Relaxed structures from a DFT study of Zn substituting for Cu at the Σ5 (210)[001] symmetric tilt grain boundary in fcc Cu; one Zn atom per 0.14 nm² of boundary, pulled along its normal at 0 K with the lateral lattice held, 30-site bicrystal 3.6 Å across at its narrowest with boundaries 12 Å apart

They can include metastable forms, forms that only their symmetry keeps from distorting, and reference structures, such as a clean host or a free molecule. Many lattices were held, and may come from another functional. Learned potentials proposed many of the starting structures, and made any amorphous part.

A periodic cell (28 Cu and 2 Zn atoms), relaxed in r2SCAN with the lattice held, which leaves a compressive stress of 1.1 GPa along z:
30
Lattice="3.5828 0 0 -1.7914 4.0057 0 0 0 24.735" pbc="T T T"
Zn -0.898 3.965 0.007
Cu 0.891 2.4 1.156
Cu 2.682 0.812 1.736
Cu -0.899 3.244 2.608
Cu 0.893 1.604 3.435
Cu 2.684 0.016 4.192
Cu -0.898 2.414 4.995
Cu 0.895 0.802 5.805
Cu 0.894 3.2 6.577
Cu 2.686 1.588 7.386
Cu -0.896 3.985 8.189
Cu 0.895 2.397 8.947
Cu 2.687 0.758 9.773
Cu -0.894 3.189 10.647
Cu 0.898 1.601 11.225
Zn 2.687 0.043 12.374
Cu 0.898 1.61 13.524
Cu -0.894 3.197 14.104
Cu 2.687 0.765 14.975
Cu 0.894 2.404 15.803
Cu -0.896 3.991 16.56
Cu 2.686 1.593 17.363
Cu 0.894 3.205 18.173
Cu 0.895 0.806 18.945
Cu -0.897 2.419 19.754
Cu 2.685 0.021 20.557
Cu 0.895 1.608 21.315
Cu -0.898 3.248 22.141
Cu 2.684 0.817 23.015
Cu 0.892 2.404 23.593

A periodic cell (28 Cu and 2 Zn atoms), relaxed in r2SCAN with the lattice held, which leaves a tensile stress of 4.2 GPa along z:
30
Lattice="3.5828 0 0 -1.7914 4.0057 0 0 0 25.4771" pbc="T T T"
Zn -0.898 3.919 0.006
Cu 0.891 2.336 1.183
Cu 2.683 0.745 1.836
Cu -0.899 3.185 2.7
Cu 0.893 1.568 3.537
Cu 0.892 3.99 4.335
Cu -0.899 2.394 5.15
Cu 0.894 0.795 5.975
Cu 0.893 3.201 6.778
Cu 2.686 1.601 7.603
Cu 0.895 0.006 8.418
Cu 0.895 2.428 9.216
Cu 2.687 0.811 10.053
Cu -0.895 3.251 10.917
Cu 0.897 1.66 11.569
Zn 2.685 0.082 12.745
Cu 0.896 1.664 13.922
Cu -0.896 3.255 14.574
Cu 2.686 0.815 15.438
Cu 0.894 2.432 16.275
Cu 0.894 0.01 17.073
Cu 2.686 1.605 17.889
Cu 0.893 3.204 18.713
Cu 0.894 0.799 19.517
Cu -0.899 2.398 20.341
Cu 0.892 3.993 21.156
Cu 0.893 1.571 21.954
Cu -0.899 3.188 22.791
Cu 2.683 0.748 23.655
Cu 0.891 2.339 24.308

A periodic cell (28 Cu and 2 Zn atoms), relaxed in r2SCAN with the lattice held, which leaves a tensile stress of 8.5 GPa along z:
30
Lattice="3.5828 0 0 -1.7914 4.0057 0 0 0 26.2191" pbc="T T T"
Zn -0.896 3.907 0.006
Cu 0.892 2.308 1.212
Cu 2.685 0.709 1.939
Cu -0.898 3.15 2.797
Cu 0.893 1.551 3.641
Cu 0.893 3.974 4.476
Cu -0.899 2.387 5.305
Cu 0.893 0.799 6.145
Cu 0.894 3.21 6.975
Cu 2.686 1.623 7.816
Cu 0.895 0.035 8.645
Cu 0.894 2.46 9.48
Cu 2.686 0.861 10.324
Cu -0.897 3.303 11.182
Cu 0.896 1.706 11.909
Zn 2.686 0.109 13.116
Cu 0.897 1.707 14.323
Cu -0.896 3.304 15.048
Cu 2.687 0.862 15.907
Cu 0.895 2.462 16.751
Cu 0.896 0.038 17.586
Cu 2.687 1.625 18.414
Cu 0.895 3.213 19.254
Cu 0.895 0.801 20.085
Cu -0.897 2.389 20.925
Cu 0.894 3.976 21.754
Cu 0.895 1.552 22.588
Cu -0.897 3.152 23.433
Cu 2.686 0.71 24.291
Cu 0.893 2.308 25.018

A periodic cell (28 Cu and 2 Zn atoms), relaxed in r2SCAN with the lattice held, which leaves a tensile stress of 12.4 GPa along z:
30
Lattice="3.5828 0 0 -1.7914 4.0057 0 0 0 26.9612" pbc="T T T"
Zn -0.895 3.892 0.002
Cu 0.896 2.287 1.244
Cu 2.689 0.683 2.037
Cu -0.895 3.124 2.898
Cu 0.897 1.538 3.75
Cu 0.895 3.965 4.616
Cu -0.896 2.383 5.462
Cu 0.895 0.801 6.318
Cu 0.895 3.219 7.173
Cu 2.687 1.638 8.03
Cu 0.895 0.056 8.875
Cu 0.895 2.482 9.741
Cu 2.686 0.896 10.592
Cu -0.897 3.336 11.454
Cu 0.897 1.733 12.246
Zn 2.694 0.127 13.484
Cu 0.899 1.731 14.725
Cu -0.895 3.334 15.517
Cu 2.689 0.893 16.377
Cu 0.898 2.48 17.23
Cu 0.899 0.053 18.096
Cu 2.691 1.636 18.941
Cu 0.899 3.216 19.798
Cu 0.899 0.797 20.651
Cu -0.893 2.378 21.509
Cu 0.899 3.961 22.354
Cu 0.9 1.533 23.219
Cu -0.892 3.121 24.071
Cu 2.692 0.681 24.934
Cu 0.898 2.285 25.724

A periodic cell (28 Cu and 2 Zn atoms), relaxed in r2SCAN with the lattice held, which leaves a tensile stress of 15.5 GPa along z:
30
Lattice="3.5828 0 0 -1.7914 4.0057 0 0 0 27.7032" pbc="T T T"
Zn -0.89 3.914 0.006
Cu 0.9 2.292 1.279
Cu 2.693 0.679 2.139
Cu -0.89 3.112 3.005
Cu 0.902 1.533 3.862
Cu 0.901 3.958 4.756
Cu -0.89 2.373 5.619
Cu 0.901 0.793 6.492
Cu 0.902 3.212 7.365
Cu 2.694 1.632 8.238
Cu 0.902 0.049 9.101
Cu 0.901 2.474 9.994
Cu 2.692 0.895 10.856
Cu -0.891 3.331 11.717
Cu 0.902 1.721 12.577
Zn 2.7 0.112 13.855
Cu 0.896 1.725 15.129
Cu -0.899 3.335 15.987
Cu 2.685 0.9 16.849
Cu 0.894 2.479 17.71
Cu 0.896 0.055 18.604
Cu 2.688 1.638 19.467
Cu 0.896 3.218 20.339
Cu 0.896 0.798 21.214
Cu -0.895 2.379 22.086
Cu 0.897 3.963 22.952
Cu 0.898 1.538 23.844
Cu -0.893 3.116 24.702
Cu 2.691 0.681 25.568
Cu 0.899 2.294 26.428

A periodic cell (28 Cu and 2 Zn atoms), relaxed in r2SCAN with the lattice held, which leaves a tensile stress of 17.6 GPa along z:
30
Lattice="3.5828 0 0 -1.7914 4.0057 0 0 0 28.4453" pbc="T T T"
Zn -0.897 3.93 -0.001
Cu 0.896 2.303 1.318
Cu 2.689 0.681 2.254
Cu -0.895 3.108 3.117
Cu 0.896 1.535 3.984
Cu 0.895 3.959 4.899
Cu -0.897 2.374 5.78
Cu 0.894 0.794 6.665
Cu 0.895 3.216 7.558
Cu 2.687 1.636 8.442
Cu 0.895 0.051 9.323
Cu 0.894 2.475 10.238
Cu 2.686 0.902 11.105
Cu -0.898 3.33 11.968
Cu 0.898 1.708 12.902
Zn 2.708 0.082 14.222
Cu 0.901 1.708 15.538
Cu -0.895 3.328 16.472
Cu 2.69 0.901 17.333
Cu 0.898 2.473 18.201
Cu 0.9 0.05 19.114
Cu 2.692 1.634 19.995
Cu 0.9 3.214 20.88
Cu 0.9 0.792 21.773
Cu -0.892 2.372 22.658
Cu 0.9 3.957 23.54
Cu 0.901 1.534 24.455
Cu -0.89 3.107 25.322
Cu 2.693 0.68 26.186
Cu 0.9 2.302 27.123

A periodic cell (28 Cu and 2 Zn atoms), relaxed in r2SCAN with the lattice held, which leaves a tensile stress of 18.9 GPa along z:
30
Lattice="3.5828 0 0 -1.7914 4.0057 0 0 0 29.1874" pbc="T T T"
Cu 0.891 2.321 1.373
Cu 2.691 0.689 2.388
Cu -0.894 3.105 3.245
Cu 0.898 1.536 4.121
Cu 0.898 3.957 5.05
Cu -0.894 2.37 5.948
Cu 0.899 0.788 6.841
Cu 0.901 3.21 7.752
Cu 2.694 1.628 8.646
Cu 0.902 0.042 9.543
Cu 0.902 2.463 10.472
Cu 2.695 0.893 11.349
Cu -0.888 3.312 12.207
Cu 0.906 1.682 13.216
Zn 2.697 0.056 14.595
Cu 0.907 1.685 15.97
Cu -0.887 3.316 16.978
Cu 2.695 0.897 17.838
Cu 0.903 2.467 18.713
Cu 0.903 0.046 19.643
Cu 2.694 1.632 20.54
Cu 0.901 3.213 21.433
Cu 0.899 0.791 22.343
Cu -0.894 2.373 23.237
Cu 0.896 3.959 24.135
Cu 0.897 1.538 25.062
Cu -0.896 3.108 25.938
Cu 2.688 0.689 26.799
Cu 0.888 2.32 27.806
Zn -0.944 3.954 29.166

A periodic cell (28 Cu and 2 Zn atoms), relaxed in r2SCAN with the lattice held, which leaves a tensile stress of 19.1 GPa along z:
30
Lattice="3.5828 0 0 -1.7914 4.0057 0 0 0 29.5584" pbc="T T T"
Zn -0.9 3.96 0.001
Cu 0.893 2.338 1.414
Cu 2.688 0.702 2.454
Cu -0.895 3.114 3.312
Cu 0.897 1.543 4.19
Cu 0.896 3.961 5.127
Cu -0.896 2.373 6.03
Cu 0.897 0.789 6.926
Cu 0.898 3.208 7.846
Cu 2.69 1.623 8.741
Cu 0.898 0.035 9.644
Cu 0.898 2.453 10.581
Cu 2.69 0.882 11.458
Cu -0.893 3.294 12.316
Cu 0.903 1.657 13.363
Zn 2.69 0.041 14.781
Cu 0.905 1.659 16.191
Cu -0.888 3.296 17.237
Cu 2.694 0.885 18.095
Cu 0.902 2.456 18.973
Cu 0.903 0.038 19.909
Cu 2.695 1.626 20.813
Cu 0.902 3.211 21.707
Cu 0.9 0.792 22.626
Cu -0.892 2.376 23.522
Cu 0.899 3.965 24.423
Cu 0.899 1.546 25.36
Cu -0.893 3.117 26.237
Cu 2.691 0.705 27.094
Cu 0.895 2.34 28.133

A periodic cell (28 Cu and 2 Zn atoms), relaxed in PBEsol with the lattice held, which leaves a compressive stress of 1.1 GPa along z:
30
Lattice="3.5692 0 0 -1.7846 3.9905 0 0 0 24.6412" pbc="T T T"
Zn -0.896 3.944 -0.002
Cu 0.886 2.39 1.144
Cu 2.671 0.809 1.713
Cu -0.898 3.231 2.59
Cu 0.888 1.597 3.412
Cu 2.672 0.015 4.166
Cu -0.896 2.402 4.968
Cu 0.889 0.795 5.774
Cu 0.889 3.185 6.543
Cu 2.674 1.578 7.349
Cu -0.894 3.965 8.151
Cu 0.89 2.383 8.904
Cu 2.675 0.749 9.726
Cu -0.893 3.17 10.605
Cu 0.892 1.589 11.172
Zn 2.675 0.043 12.318
Cu 0.892 1.6 13.463
Cu -0.893 3.181 14.034
Cu 2.676 0.759 14.91
Cu 0.89 2.392 15.732
Cu -0.894 3.973 16.486
Cu 2.675 1.585 17.288
Cu 0.889 3.191 18.094
Cu 0.89 0.801 18.864
Cu -0.896 2.408 19.669
Cu 2.673 0.02 20.471
Cu 0.888 1.601 21.225
Cu -0.897 3.234 22.047
Cu 2.671 0.812 22.925
Cu 0.887 2.393 23.494

A periodic cell (28 Cu and 2 Zn atoms), relaxed in PBEsol with the lattice held, which leaves a tensile stress of 4.3 GPa along z:
30
Lattice="3.5692 0 0 -1.7846 3.9905 0 0 0 25.3805" pbc="T T T"
Zn -0.907 3.904 -0.002
Cu 0.877 2.33 1.171
Cu 2.662 0.745 1.815
Cu -0.906 3.174 2.683
Cu 0.88 1.562 3.514
Cu 0.879 3.976 4.309
Cu -0.904 2.386 5.122
Cu 0.881 0.794 5.943
Cu 0.881 3.19 6.744
Cu 2.667 1.599 7.565
Cu 0.883 0.009 8.379
Cu 0.883 2.422 9.174
Cu 2.668 0.811 10.005
Cu -0.9 3.24 10.872
Cu 0.886 1.655 11.516
Zn 2.669 0.085 12.689
Cu 0.886 1.658 13.861
Cu -0.9 3.244 14.506
Cu 2.668 0.815 15.373
Cu 0.883 2.426 16.204
Cu 0.883 0.013 16.999
Cu 2.667 1.603 17.812
Cu 0.881 3.196 18.633
Cu 0.881 0.799 19.434
Cu -0.905 2.391 20.255
Cu 0.879 3.981 21.069
Cu 0.879 1.568 21.863
Cu -0.906 3.179 22.695
Cu 2.662 0.75 23.562
Cu 0.877 2.336 24.206

A periodic cell (28 Cu and 2 Zn atoms), relaxed in PBEsol with the lattice held, which leaves a tensile stress of 8.8 GPa along z:
30
Lattice="3.5692 0 0 -1.7846 3.9905 0 0 0 26.1197" pbc="T T T"
Zn -0.908 3.886 0
Cu 0.875 2.298 1.203
Cu 2.661 0.706 1.919
Cu -0.908 3.136 2.783
Cu 0.877 1.541 3.621
Cu 0.877 3.956 4.453
Cu -0.907 2.373 5.28
Cu 0.878 0.791 6.117
Cu 0.879 3.194 6.944
Cu 2.665 1.612 7.781
Cu 0.881 0.03 8.608
Cu 0.88 2.445 9.44
Cu 2.666 0.85 10.278
Cu -0.904 3.28 11.142
Cu 0.883 1.689 11.857
Zn 2.67 0.102 13.06
Cu 0.886 1.691 14.263
Cu -0.9 3.282 14.978
Cu 2.669 0.852 15.842
Cu 0.884 2.447 16.681
Cu 0.884 0.032 17.512
Cu 2.669 1.614 18.339
Cu 0.883 3.196 19.176
Cu 0.882 0.793 20.004
Cu -0.903 2.375 20.841
Cu 0.881 3.957 21.668
Cu 0.881 1.542 22.499
Cu -0.904 3.137 23.338
Cu 2.665 0.707 24.201
Cu 0.879 2.298 24.917

A periodic cell (28 Cu and 2 Zn atoms), relaxed in PBEsol with the lattice held, which leaves a tensile stress of 12.7 GPa along z:
30
Lattice="3.5692 0 0 -1.7846 3.9905 0 0 0 26.8589" pbc="T T T"
Zn -0.911 3.886 -0.003
Cu 0.87 2.286 1.231
Cu 2.656 0.688 2.015
Cu -0.914 3.115 2.879
Cu 0.87 1.532 3.726
Cu 0.87 3.947 4.588
Cu -0.915 2.367 5.431
Cu 0.869 0.79 6.284
Cu 0.87 3.197 7.135
Cu 2.655 1.62 7.988
Cu 0.871 0.04 8.831
Cu 0.87 2.456 9.693
Cu 2.655 0.871 10.538
Cu -0.915 3.298 11.406
Cu 0.873 1.699 12.187
Zn 2.668 0.096 13.425
Cu 0.888 1.695 14.661
Cu -0.898 3.293 15.443
Cu 2.672 0.865 16.308
Cu 0.887 2.449 17.155
Cu 0.888 0.034 18.017
Cu 2.672 1.614 18.86
Cu 0.888 3.191 19.713
Cu 0.887 0.785 20.563
Cu -0.898 2.362 21.417
Cu 0.886 3.941 22.26
Cu 0.886 1.526 23.122
Cu -0.898 3.11 23.967
Cu 2.672 0.684 24.833
Cu 0.885 2.282 25.617

A periodic cell (28 Cu and 2 Zn atoms), relaxed in PBEsol with the lattice held, which leaves a tensile stress of 15.9 GPa along z:
30
Lattice="3.5692 0 0 -1.7846 3.9905 0 0 0 27.5982" pbc="T T T"
Cu 0.881 2.293 1.264
Cu 2.668 0.687 2.112
Cu -0.902 3.108 2.98
Cu 0.883 1.532 3.836
Cu 0.882 3.946 4.723
Cu -0.903 2.365 5.584
Cu 0.882 0.789 6.453
Cu 0.882 3.197 7.323
Cu 2.667 1.621 8.193
Cu 0.883 0.041 9.054
Cu 0.882 2.455 9.942
Cu 2.666 0.879 10.797
Cu -0.904 3.3 11.665
Cu 0.882 1.694 12.515
Zn 2.672 0.081 13.785
Cu 0.883 1.693 15.062
Cu -0.904 3.299 15.914
Cu 2.666 0.878 16.781
Cu 0.882 2.454 17.636
Cu 0.883 0.04 18.525
Cu 2.667 1.62 19.385
Cu 0.882 3.196 20.254
Cu 0.882 0.787 21.125
Cu -0.903 2.364 21.994
Cu 0.882 3.944 22.854
Cu 0.882 1.53 23.743
Cu -0.903 3.107 24.597
Cu 2.669 0.686 25.466
Cu 0.881 2.292 26.315
Zn -0.912 3.906 27.59

A periodic cell (28 Cu and 2 Zn atoms), relaxed in PBEsol with the lattice held, which leaves a tensile stress of 18.1 GPa along z:
30
Lattice="3.5692 0 0 -1.7846 3.9905 0 0 0 28.3374" pbc="T T T"
Cu 0.879 2.3 1.302
Cu 2.667 0.686 2.22
Cu -0.903 3.101 3.088
Cu 0.882 1.53 3.953
Cu 0.881 3.942 4.861
Cu -0.903 2.36 5.741
Cu 0.881 0.784 6.622
Cu 0.883 3.193 7.512
Cu 2.668 1.616 8.395
Cu 0.883 0.036 9.274
Cu 0.884 2.448 10.182
Cu 2.669 0.876 11.048
Cu -0.902 3.291 11.914
Cu 0.886 1.676 12.835
Zn 2.671 0.053 14.154
Cu 0.887 1.676 15.471
Cu -0.899 3.291 16.392
Cu 2.671 0.876 17.259
Cu 0.886 2.446 18.124
Cu 0.886 0.034 19.033
Cu 2.67 1.616 19.911
Cu 0.885 3.193 20.795
Cu 0.885 0.783 21.682
Cu -0.9 2.36 22.565
Cu 0.885 3.94 23.444
Cu 0.885 1.529 24.352
Cu -0.9 3.099 25.218
Cu 2.671 0.684 26.083
Cu 0.881 2.298 27.006
Zn -0.919 3.922 28.329

A periodic cell (28 Cu and 2 Zn atoms), relaxed in PBEsol with the lattice held, which leaves a tensile stress of 19.4 GPa along z:
30
Lattice="3.5692 0 0 -1.7846 3.9905 0 0 0 29.0767" pbc="T T T"
Cu 0.876 2.32 1.359
Cu 2.666 0.697 2.354
Cu -0.905 3.102 3.216
Cu 0.88 1.533 4.091
Cu 0.88 3.942 5.015
Cu -0.903 2.36 5.909
Cu 0.882 0.78 6.801
Cu 0.883 3.189 7.708
Cu 2.668 1.61 8.599
Cu 0.884 0.028 9.495
Cu 0.884 2.437 10.418
Cu 2.669 0.868 11.292
Cu -0.901 3.274 12.158
Cu 0.887 1.652 13.147
Zn 2.675 0.026 14.513
Cu 0.885 1.651 15.899
Cu -0.903 3.274 16.891
Cu 2.666 0.868 17.755
Cu 0.882 2.438 18.629
Cu 0.881 0.028 19.552
Cu 2.666 1.611 20.448
Cu 0.881 3.189 21.339
Cu 0.879 0.781 22.245
Cu -0.907 2.359 23.137
Cu 0.877 3.942 24.032
Cu 0.878 1.532 24.955
Cu -0.907 3.101 25.83
Cu 2.664 0.695 26.696
Cu 0.873 2.318 27.682
Zn -0.928 3.945 29.042

A periodic cell (28 Cu and 2 Zn atoms), relaxed in PBEsol with the lattice held, which leaves a tensile stress of 19.7 GPa along z:
30
Lattice="3.5692 0 0 -1.7846 3.9905 0 0 0 29.4463" pbc="T T T"
Cu 0.874 2.336 1.408
Cu 2.663 0.709 2.431
Cu -0.907 3.109 3.292
Cu 0.878 1.54 4.17
Cu 0.878 3.947 5.099
Cu -0.907 2.364 6
Cu 0.879 0.783 6.893
Cu 0.88 3.191 7.81
Cu 2.665 1.61 8.703
Cu 0.881 0.026 9.604
Cu 0.882 2.435 10.533
Cu 2.666 0.865 11.411
Cu -0.903 3.267 12.277
Cu 0.886 1.641 13.288
Zn 2.678 0.019 14.678
Cu 0.885 1.636 16.118
Cu -0.904 3.261 17.142
Cu 2.666 0.861 18.004
Cu 0.882 2.431 18.882
Cu 0.882 0.023 19.811
Cu 2.666 1.606 20.712
Cu 0.88 3.187 21.606
Cu 0.879 0.778 22.52
Cu -0.907 2.359 23.413
Cu 0.878 3.943 24.316
Cu 0.877 1.535 25.244
Cu -0.908 3.105 26.121
Cu 2.662 0.704 26.987
Cu 0.873 2.331 28.003
Zn -0.927 3.951 29.41

A periodic cell (28 Cu and 2 Zn atoms), relaxed in PBEsol with the lattice held, which leaves a tensile stress of 19.6 GPa along z:
30
Lattice="3.5692 0 0 -1.7846 3.9905 0 0 0 29.6311" pbc="T T T"
Cu 0.871 2.347 1.452
Cu 2.66 0.719 2.48
Cu -0.91 3.118 3.336
Cu 0.875 1.548 4.214
Cu 0.875 3.955 5.144
Cu -0.909 2.371 6.045
Cu 0.876 0.79 6.94
Cu 0.879 3.198 7.856
Cu 2.664 1.617 8.749
Cu 0.88 0.032 9.65
Cu 0.88 2.44 10.58
Cu 2.665 0.871 11.458
Cu -0.904 3.27 12.32
Cu 0.885 1.643 13.336
Zn 2.672 0.03 14.767
Cu 0.887 1.637 16.251
Cu -0.901 3.264 17.278
Cu 2.669 0.865 18.134
Cu 0.884 2.435 19.014
Cu 0.884 0.028 19.944
Cu 2.668 1.612 20.845
Cu 0.882 3.194 21.74
Cu 0.88 0.785 22.654
Cu -0.905 2.367 23.548
Cu 0.879 3.95 24.451
Cu 0.879 1.543 25.38
Cu -0.906 3.113 26.258
Cu 2.664 0.714 27.119
Cu 0.874 2.34 28.134
Zn -0.929 3.951 29.581

A periodic cell (28 Cu and 2 Zn atoms), relaxed in RPBE with the lattice held, which leaves a compressive stress of 0.9 GPa along z:
30
Lattice="3.6801 0 0 -1.84 4.1144 0 0 0 25.4065" pbc="T T T"
Zn -0.924 4.073 0.003
Cu 0.913 2.474 1.187
Cu 2.753 0.84 1.786
Cu -0.925 3.335 2.679
Cu 0.915 1.652 3.525
Cu 2.755 0.019 4.306
Cu -0.925 2.481 5.129
Cu 0.917 0.824 5.956
Cu 0.915 3.285 6.754
Cu 2.757 1.628 7.58
Cu -0.923 4.091 8.404
Cu 0.917 2.458 9.185
Cu 2.758 0.775 10.031
Cu -0.921 3.269 10.923
Cu 0.919 1.636 11.522
Zn 2.757 0.032 12.706
Cu 0.921 1.634 13.89
Cu -0.92 3.267 14.49
Cu 2.759 0.772 15.382
Cu 0.919 2.455 16.228
Cu -0.921 4.088 17.009
Cu 2.758 1.626 17.832
Cu 0.917 3.282 18.659
Cu 0.918 0.82 19.456
Cu -0.923 2.477 20.283
Cu 2.757 0.014 21.107
Cu 0.917 1.647 21.887
Cu -0.924 3.329 22.734
Cu 2.755 0.835 23.625
Cu 0.915 2.468 24.226

A periodic cell (28 Cu and 2 Zn atoms), relaxed in RPBE with the lattice held, which leaves a tensile stress of 3.1 GPa along z:
30
Lattice="3.6801 0 0 -1.84 4.1144 0 0 0 26.1687" pbc="T T T"
Zn -0.926 4.032 0.002
Cu 0.912 2.409 1.214
Cu 2.753 0.772 1.892
Cu -0.926 3.274 2.774
Cu 0.915 1.614 3.63
Cu 0.914 4.098 4.451
Cu -0.925 2.46 5.288
Cu 0.916 0.817 6.13
Cu 0.916 3.287 6.958
Cu 2.757 1.644 7.801
Cu 0.918 0.006 8.637
Cu 0.917 2.491 9.458
Cu 2.758 0.83 10.314
Cu -0.921 3.331 11.196
Cu 0.92 1.694 11.873
Zn 2.758 0.07 13.086
Cu 0.921 1.694 14.299
Cu -0.92 3.332 14.976
Cu 2.758 0.83 15.859
Cu 0.917 2.49 16.714
Cu 0.918 0.005 17.536
Cu 2.757 1.643 18.372
Cu 0.916 3.286 19.215
Cu 0.916 0.816 20.043
Cu -0.925 2.459 20.886
Cu 0.914 4.098 21.722
Cu 0.915 1.612 22.543
Cu -0.926 3.272 23.399
Cu 2.753 0.771 24.281
Cu 0.912 2.408 24.959

A periodic cell (28 Cu and 2 Zn atoms), relaxed in RPBE with the lattice held, which leaves a tensile stress of 6.4 GPa along z:
30
Lattice="3.6801 0 0 -1.84 4.1144 0 0 0 26.9309" pbc="T T T"
Zn -0.925 4.01 0.001
Cu 0.915 2.372 1.242
Cu 2.757 0.729 1.991
Cu -0.923 3.234 2.871
Cu 0.918 1.591 3.734
Cu 0.917 4.077 4.592
Cu -0.923 2.447 5.444
Cu 0.918 0.814 6.303
Cu 0.918 3.289 7.159
Cu 2.759 1.657 8.017
Cu 0.919 0.025 8.868
Cu 0.917 2.511 9.726
Cu 2.759 0.868 10.589
Cu -0.921 3.372 11.469
Cu 0.921 1.727 12.221
Zn 2.758 0.083 13.467
Cu 0.921 1.718 14.707
Cu -0.92 3.361 15.455
Cu 2.759 0.857 16.336
Cu 0.919 2.501 17.199
Cu 0.92 0.013 18.057
Cu 2.759 1.645 18.908
Cu 0.92 3.279 19.767
Cu 0.919 0.803 20.623
Cu -0.922 2.436 21.481
Cu 0.918 4.068 22.332
Cu 0.918 1.582 23.19
Cu -0.923 3.225 24.053
Cu 2.758 0.722 24.933
Cu 0.916 2.367 25.685

A periodic cell (28 Cu and 2 Zn atoms), relaxed in RPBE with the lattice held, which leaves a tensile stress of 9.4 GPa along z:
30
Lattice="3.6801 0 0 -1.84 4.1144 0 0 0 27.6931" pbc="T T T"
Zn -0.927 4.013 -0.003
Cu 0.916 2.355 1.277
Cu 2.759 0.704 2.099
Cu -0.922 3.203 2.98
Cu 0.919 1.573 3.85
Cu 0.918 4.062 4.74
Cu -0.921 2.432 5.608
Cu 0.918 0.803 6.484
Cu 0.919 3.284 7.362
Cu 2.76 1.656 8.239
Cu 0.92 0.027 9.106
Cu 0.92 2.516 9.994
Cu 2.76 0.885 10.866
Cu -0.921 3.385 11.745
Cu 0.921 1.735 12.567
Zn 2.758 0.081 13.847
Cu 0.913 1.736 15.123
Cu -0.928 3.387 15.945
Cu 2.752 0.886 16.825
Cu 0.912 2.518 17.696
Cu 0.913 0.03 18.585
Cu 2.753 1.659 19.452
Cu 0.912 3.288 20.328
Cu 0.913 0.809 21.207
Cu -0.928 2.437 22.082
Cu 0.913 4.066 22.95
Cu 0.913 1.58 23.839
Cu -0.926 3.21 24.711
Cu 2.754 0.711 25.589
Cu 0.914 2.359 26.413

A periodic cell (28 Cu and 2 Zn atoms), relaxed in RPBE with the lattice held, which leaves a tensile stress of 11.7 GPa along z:
30
Lattice="3.6801 0 0 -1.84 4.1144 0 0 0 28.4553" pbc="T T T"
Zn -0.94 4.042 -0.001
Cu 0.913 2.37 1.313
Cu 2.757 0.711 2.208
Cu -0.924 3.203 3.089
Cu 0.916 1.58 3.967
Cu 0.915 4.066 4.882
Cu -0.926 2.437 5.768
Cu 0.915 0.809 6.66
Cu 0.915 3.291 7.559
Cu 2.755 1.664 8.45
Cu 0.915 0.033 9.336
Cu 0.914 2.52 10.251
Cu 2.755 0.898 11.129
Cu -0.926 3.391 12.008
Cu 0.915 1.731 12.905
Zn 2.755 0.062 14.225
Cu 0.911 1.736 15.539
Cu -0.93 3.394 16.433
Cu 2.751 0.902 17.313
Cu 0.911 2.526 18.193
Cu 0.912 0.039 19.106
Cu 2.753 1.668 19.993
Cu 0.913 3.295 20.885
Cu 0.912 0.813 21.783
Cu -0.928 2.439 22.675
Cu 0.912 4.068 23.561
Cu 0.914 1.582 24.476
Cu -0.927 3.204 25.355
Cu 2.754 0.711 26.233
Cu 0.913 2.371 27.131

A periodic cell (28 Cu and 2 Zn atoms), relaxed in RPBE with the lattice held, which leaves a tensile stress of 13.3 GPa along z:
30
Lattice="3.6801 0 0 -1.84 4.1144 0 0 0 29.2175" pbc="T T T"
Cu 0.903 2.387 1.358
Cu 2.747 0.717 2.332
Cu -0.935 3.203 3.208
Cu 0.905 1.584 4.096
Cu 0.905 4.069 5.031
Cu -0.934 2.437 5.935
Cu 0.907 0.809 6.839
Cu 0.908 3.291 7.756
Cu 2.749 1.663 8.66
Cu 0.908 0.031 9.565
Cu 0.907 2.516 10.501
Cu 2.748 0.897 11.388
Cu -0.934 3.383 12.266
Cu 0.91 1.714 13.238
Zn 2.767 0.028 14.598
Cu 0.915 1.713 15.967
Cu -0.929 3.383 16.94
Cu 2.753 0.897 17.817
Cu 0.913 2.514 18.704
Cu 0.913 0.03 19.64
Cu 2.753 1.662 20.545
Cu 0.912 3.29 21.448
Cu 0.911 0.807 22.365
Cu -0.929 2.436 23.269
Cu 0.91 4.068 24.173
Cu 0.911 1.583 25.109
Cu -0.93 3.2 25.996
Cu 2.752 0.715 26.874
Cu 0.908 2.384 27.847
Zn -0.949 4.071 29.207

A periodic cell (28 Cu and 2 Zn atoms), relaxed in RPBE with the lattice held, which leaves a tensile stress of 14.1 GPa along z:
30
Lattice="3.6801 0 0 -1.84 4.1144 0 0 0 29.9797" pbc="T T T"
Cu 0.906 2.419 1.417
Cu 2.745 0.74 2.459
Cu -0.935 3.216 3.336
Cu 0.905 1.599 4.23
Cu 0.905 4.079 5.182
Cu -0.935 2.444 6.103
Cu 0.906 0.813 7.015
Cu 0.907 3.296 7.95
Cu 2.75 1.664 8.863
Cu 0.91 0.028 9.784
Cu 0.909 2.51 10.735
Cu 2.751 0.894 11.631
Cu -0.93 3.369 12.506
Cu 0.917 1.69 13.553
Zn 2.767 0 14.986
Cu 0.929 1.692 16.414
Cu -0.913 3.37 17.457
Cu 2.767 0.895 18.333
Cu 0.926 2.512 19.229
Cu 0.927 0.031 20.18
Cu 2.766 1.666 21.101
Cu 0.926 3.298 22.014
Cu 0.924 0.816 22.948
Cu -0.919 2.448 23.861
Cu 0.922 4.083 24.782
Cu 0.922 1.601 25.733
Cu -0.92 3.218 26.629
Cu 2.761 0.743 27.505
Cu 0.916 2.422 28.547
Zn -0.908 4.113 29.969

A periodic cell (28 Cu and 2 Zn atoms), relaxed in RPBE with the lattice held, which leaves a tensile stress of 14.2 GPa along z:
30
Lattice="3.6801 0 0 -1.84 4.1144 0 0 0 30.1702" pbc="T T T"
Cu 0.906 2.423 1.445
Cu 2.745 0.743 2.509
Cu -0.933 3.216 3.379
Cu 0.908 1.599 4.278
Cu 0.908 4.082 5.228
Cu -0.931 2.449 6.151
Cu 0.91 0.818 7.064
Cu 0.913 3.299 8
Cu 2.754 1.669 8.915
Cu 0.915 0.035 9.837
Cu 0.916 2.517 10.789
Cu 2.757 0.901 11.684
Cu -0.921 3.375 12.555
Cu 0.923 1.695 13.619
Zn 2.744 0.006 15.089
Cu 0.924 1.696 16.532
Cu -0.92 3.376 17.59
Cu 2.76 0.903 18.463
Cu 0.918 2.519 19.361
Cu 0.919 0.038 20.313
Cu 2.757 1.67 21.237
Cu 0.916 3.302 22.148
Cu 0.913 0.819 23.085
Cu -0.927 2.449 23.999
Cu 0.911 4.083 24.921
Cu 0.912 1.6 25.872
Cu -0.931 3.217 26.769
Cu 2.749 0.743 27.643
Cu 0.909 2.423 28.701
Zn 0.959 0 30.149
